Task: estimate the HISS result for interstitial O2 in a-InGaZnO with In:Ga:Zn = 3:1:2 (remark: a learned potential made the glass; not checked against measurements, and a related check on crystals missed).
Answer: std. dev. over void-side sites of the effective correlation energy U 0.63 eV

Q: What does HISS give for an interstitial O2 molecule in amorphous In-Zn oxide (In:Zn = 2:1) (remark: a learned potential made the glass; not checked against measurements, and a related check on crystals missed)?
A: The std. dev. over void-side sites of the effective correlation energy U is 0.46 eV.